Formula, Case, Theory, Remark, Result
a-Ga-Zn-O (cation ratio Ga:Zn = 1:2), "O atom (bonded to 1 Ga and 2 Zn; to 1 Ga and 3 Zn without the defect; 1.71 Å from the defect) at interstitial H (charge +1; as a hydroxyl; nearest metals Zn at 2.3 Å, Zn at 2.4 Å, Ga at 2.5 Å, Zn at 2.8 Å and Zn at 3.0 Å)", HSE06 on r2SCAN geometries, such values missed their lab check; a learned potential made the glass, ¹⁷O C_Q 3.64 MHz
amorphous In-Ga-Zn oxide (In:Ga:Zn = 2:3:1), "O atom (bonded to 1 In, 2 Ga and 1 Zn; 3.64 Å from the defect) at interstitial H (charge +1; as a hydroxyl; nearest metals Ga at 2.5 Å, In at 2.7 Å, In at 2.9 Å, Zn at 3.1 Å and Ga at 3.1 Å)", HSE06 on r2SCAN geometries, "such values missed their lab check; a learned potential made the glass; the sign means little, as η is near 1", ¹⁷O C_Q -1.48 MHz
amorphous InGaZnO4 of low density (5.53 g/cm³), "O atom (bonded to 2 Ga and 1 Zn; 2.73 Å from the defect) at interstitial H (charge -1; as H on metal; nearest metals Ga at 1.5 Å, Ga at 2.7 Å, Ga at 2.8 Å, Ga at 3.2 Å and Zn at 3.3 Å)", r²SCAN, such values missed their lab check; a learned potential made the glass; usually not the lowest form at this charge; includes a lasting rearrangement of the glass, ¹⁷O C_Q 4.18 MHz; asymmetry parameter η of the electric field gradient tensor 0.54
a-In-Ga-O (cation ratio In:Ga = 3:1), "O atom (bonded to 3 In and 1 Ga; 3.02 Å from the defect) at an O vacancy holding one H (charge -1; as H on metal; the missing O was bonded to 3 In and 1 Ga; nearest metals In at 2.1 Å, In at 2.2 Å, Ga at 2.5 Å, In at 2.7 Å and In at 3.6 Å)", r²SCAN, "such values missed their lab check; a learned potential made the glass; it may ionize in a larger cell; metals trap two of the electrons, and in HSE06 such forms are almost never as stable as charge +1", ¹⁷O C_Q 2.74 MHz; asymmetry parameter η of the electric field gradient tensor 0.65
amorphous indium gallium zinc oxide with an atomic ratio of In:Ga:Zn = 1:1:4, "O atom (neighbours Ga at 1.87 Å (which has 4 O), Zn at 1.96 Å (4 O), In at 2.07 Å (4 O); 3.14 Å from the defect) at interstitial H (charge -1; as H on metal; nearest metals Zn at 1.9 Å, In at 1.9 Å, Zn at 2.2 Å, Zn at 2.5 Å and Zn at 3.2 Å)", HSE06 on r2SCAN geometries, such values missed their lab check; a learned potential made the glass; usually not the lowest form at this charge; includes a lasting rearrangement of the glass, ¹⁷O C_Q 5.08 MHz; asymmetry parameter η of the electric field gradient tensor 0.52
amorphous Ga2O3, "O atom (bonded to 3 Ga; 2.90 Å from the defect) at an O vacancy holding one H (charge -1; as H on metal; the missing O was bonded to 3 Ga; nearest metals Ga at 1.7 Å, Ga at 1.9 Å, Ga at 2.1 Å, Ga at 3.1 Å and Ga at 3.3 Å)", r²SCAN, such values missed their lab check; a learned potential made the glass; metals trap two of the electrons; includes a lasting rearrangement of the glass, ¹⁷O C_Q 4.90 MHz; asymmetry parameter η of the electric field gradient tensor 0.70
amorphous indium gallium zinc oxide with an atomic ratio of In:Ga:Zn = 1:2:1, "O atom (bonded to 2 Ga and 1 Zn; 1.91 Å from the defect) at interstitial H (charge -1; as a hydroxyl; nearest metals Zn at 2.3 Å, Zn at 2.4 Å, Ga at 2.6 Å, Zn at 2.8 Å and Ga at 3.1 Å)", LAK on r2SCAN geometries, "such values missed their lab check; a learned potential made the glass; metals trap two of the electrons, and in HSE06 such forms are almost never as stable as charge +1", ¹⁷O C_Q -3.77 MHz
a-Ga-Zn-O (cation ratio Ga:Zn = 2:1), "O atom (bonded to 2 Ga and 1 Zn; 2.65 Å from the defect) at an O vacancy with one H 2.0 Å away (charge -1; as H on metal; the missing O was bonded to 2 Ga and 2 Zn; the metals nearest to the vacant site are Ga at 1.5 Å, Zn at 1.6 Å, Ga at 2.0 Å, Zn at 2.7 Å and Zn at 2.8 Å)", r²SCAN, such values missed their lab check; a learned potential made the glass; metals trap two of the electrons, ¹⁷O C_Q 5.18 MHz; asymmetry parameter η of the electric field gradient tensor 0.40